Computed values

r2SCAN meta-GGA run on NaTbO2 in I41/amd finished: rms displacement along one axis at 0 K (Na) = 0.067 Å, rms displacement along one axis at 0 K (Tb) = 0.030 Å, rms displacement along one axis at 0 K (O) = 0.056 Å
r2SCAN meta-GGA run on RbSm3F10 in #225 finished: rms displacement along one axis at 0 K (Rb) = 0.053 Å, rms displacement along one axis at 0 K (Sm) = 0.031 Å, rms displacement along one axis at 0 K (F) = 0.064 Å
r2SCAN meta-GGA run on SrBiCuOSe2 in #11 finished: rms displacement along one axis at 0 K (Sr) = 0.043 Å, rms displacement along one axis at 0 K (Bi) = 0.036 Å, rms displacement along one axis at 0 K (Cu) = 0.058 Å, rms displacement along one axis at 0 K (O) = 0.059 Å, rms displacement along one axis at 0 K (Se) = 0.045 Å
r2SCAN+U run on La2CoGeO6 in #14 finished: rms displacement along one axis at 0 K (La) = 0.033 Å, rms displacement along one axis at 0 K (Co) = 0.038 Å, rms displacement along one axis at 0 K (Ge) = 0.032 Å, rms displacement along one axis at 0 K (O) = 0.057 Å
r2SCAN+rVV10 run on AgAlTeSe in Cc finished: rms displacement along one axis at 0 K (Ag) = 0.054 Å, rms displacement along one axis at 0 K (Al) = 0.054 Å, rms displacement along one axis at 0 K (Te) = 0.042 Å, rms displacement along one axis at 0 K (Se) = 0.046 Å
r2SCAN+U run on CaV2O4 in #20 finished: rms displacement along one axis at 0 K (Ca) = 0.044 Å, rms displacement along one axis at 0 K (V) = 0.037 Å, rms displacement along one axis at 0 K (O) = 0.052 Å
r2SCAN+U run on SrWF6 in #2 finished: rms displacement along one axis at 0 K (Sr) = 0.043 Å, rms displacement along one axis at 0 K (W) = 0.033 Å, rms displacement along one axis at 0 K (F) = 0.069 Å
r2SCAN+rVV10 run on LaCuSe2 in #14 finished: rms displacement along one axis at 0 K (La) = 0.040 Å, rms displacement along one axis at 0 K (Cu) = 0.054 Å, rms displacement along one axis at 0 K (Se) = 0.045 Å
r2SCAN meta-GGA run on InGaAl2O6 in C2/c finished: rms displacement along one axis at 0 K (In) = 0.036 Å, rms displacement along one axis at 0 K (Ga) = 0.038 Å, rms displacement along one axis at 0 K (Al) = 0.043 Å, rms displacement along one axis at 0 K (O) = 0.054 Å
r2SCAN+rVV10 run on AuPClF3 in #62 finished: rms displacement along one axis at 0 K (Au) = 0.044 Å, rms displacement along one axis at 0 K (P) = 0.053 Å, rms displacement along one axis at 0 K (Cl) = 0.067 Å, rms displacement along one axis at 0 K (F) = 0.075 Å
r2SCAN meta-GGA run on Er2Cu(SO4)2(TeO3)2 in #2 finished: rms displacement along one axis at 0 K (Er) = 0.032 Å, rms displacement along one axis at 0 K (Cu) = 0.041 Å, rms displacement along one axis at 0 K (Te) = 0.033 Å, rms displacement along one axis at 0 K (S) = 0.041 Å, rms displacement along one axis at 0 K (O) = 0.060 Å
r2SCAN+U run on CoMn(PO4)2 in #11 finished: rms displacement along one axis at 0 K (Co) = 0.039 Å, rms displacement along one axis at 0 K (Mn) = 0.040 Å, rms displacement along one axis at 0 K (P) = 0.040 Å, rms displacement along one axis at 0 K (O) = 0.056 Å